First-principles data

FeOF [P4$_2$/m, tetragonal] by r2SCAN+U => E$_{form}$ -2.12 eV per atom
NiTiCl$_6$ [R$\bar{3}$, rhombohedral] by r2SCAN+U => crystallographic density D$_x$ 3.09 g/cm^3
Na5VO4(SO4) [Pc] by r2SCAN => cell volume per atom 14.7 Å³ per atom
MgS$_2$ [Pa$\bar{3}$, cubic] by HSEsol => E$_{form}$ -1.10 eV per atom
LiOH·H$_2$O [C2/m, monoclinic] by HSE06 => calculated smallest direct gap 6.97 eV
KCrOF2 [Pmma] by PBE => maximum on-site magnetic moment 2.07 μB, magnetic polarization J 0.00 T, E(lowest non-FM order) − E(FM) -188.7 meV per magnetic atom
Mn$_2$Ni$_4$AlGe [R$\bar{3}$m, rhombohedral] by r2SCAN => E$_{form}$ -0.40 eV per atom
Ni$_3$Pb$_2$S$_2$ [I2$_1$3, cubic] by r2SCAN => crystallographic density D$_x$ 8.41 g/cm^3, cohesive energy per atom 4.01 eV per atom, density of states at the Fermi energy 0.405 per eV per atom [lab value: Ni3Pb2S2 (shandite, R-3m): density 8.72 g/cm³]